Simulation summary

CrSnO4 (I-4m2) was studied in HISS, where its largest local magnetic moment (spin contribution) equals 1.911 μB. Within r²SCAN+SOC, the (11-20) surface of WMo2AlN4 (P3m1) (5.9 Å film) is found to have a VBM depth below vacuum of 3.93 eV. Al_B[0] (next to 1 P) in rhombohedral Al3B2P3As2 (R3m) (70-atom supercell, elemental reference states) was studied in r²SCAN+D3(BJ) (remark: doubtful: it includes the strain energy of another functional's geometry), where its E_form equals -1.24 eV. Te_Cu in tetragonal calcium copper oxide CaCuO2 (P4/mmm) (1 of 8 replaced) was studied in HSE06 hybrid DFT (remark: doubtful: it includes the strain energy of another functional's geometry), where its substitution energy equals 0.42 eV. C_Ga (site 2 of 2) in beta-gallium(III) selenide (Cc) (1 of 12 replaced) was studied in SevenNet-0 (machine-learned potential), where its substitution energy equals 4.17 eV. Ag6AsPO6 (R3) was studied in r2SCAN meta-GGA, where its effective mass of electrons equals 0.77 m_e. tetragonal intermetallic CoPdNi2 (100) (I-4m2) (3.6 Å thick layer) was studied in PBEsol+SOC, where its calculated bandgap equals 0.00 eV. Within DFT-LDA, rhombohedral yttrium gallium selenide Y2Ga2Se (11-20) (R-3m) (8.2 Å thick layer) is found to have a WF of 3.94 eV. orthorhombic intermetallic WRu6Al5 (010) (Cmmm) (6.3 Å thick layer) was studied in HSE06 hybrid DFT, where its WF equals 4.70 eV. Within HSE06 hybrid DFT, V_Cu[0] in tetragonal hafnium copper arsenide Hf2CuAs4 (P-4m2) (28-atom supercell, elemental reference states) (remark: doubtful: it includes the strain energy of another functional's geometry) is found to have an E_form of 0.62 eV. The (100) surface of AuAsTe (C2/m) (11.5 Å film) was studied in HSE06 hybrid DFT, where its calculated bandgap equals 0.00 eV. Within r2SCAN meta-GGA, tetragonal intermetallic HfTa2Mn3 (110) (P4/mmm) (4.3 Å thick layer) is found to have an average nearest-neighbour interatomic distance of 2.551 Å, a z_max − z_min of the slab's atomic positions of 2.413 Å and a smallest interatomic separation of 2.510 Å. Within DFT (PBEsol), V_Si[0] (site 2 of 3) in orthorhombic barium silicide BaSi6 (Cmcm) (28-site supercell, μ_Si at the Si-rich limit) (remark: doubtful: it relaxed to a cell whose proportions differ from the given one's by over 8%) is found to have an E_form of 1.10 eV. Within HSE06 hybrid DFT, Mg2AsPO7 (Cm) is found to have a calculated largest spacing between adjacent energy levels near the Fermi level of 6.247 eV and a calculated energy separation between the highest filled and lowest empty states of 6.247 eV. A neutral O interstitial in Ti3Co (Cmcm) (24-atom cell) was studied in HSEsol, where its mean density of states in a window of roughly ±0.4 eV centred on EF equals 0.702 states/eV per atom. Within HISS, monoclinic K2S2O5 (P2_1/m) is found to have a calculated bandgap of 5.55 eV.